Computed values

crystal; functional; remark; result
amorphous W₈₀Cu₁₅P₅ alloy; DFT (r2SCAN); "a learned potential made the glass; this method failed its lab check"; total thermal conductivity at 600 K 10.5 W m-1 K-1
amorphous 60ZrO₂·27SiO₂·13SrO; r2SCAN+rVV10; a learned potential made the glass; "Cahill-Pohl lower limit to the thermal conductivity at 300 K 1.0 W m-1 K-1; Cahill-Pohl minimum thermal conductivity at high temperature 1.2 W m-1 K-1; longitudinal sound velocity v_l 5.69 km s⁻¹; transverse acoustic velocity 3.02 km s⁻¹"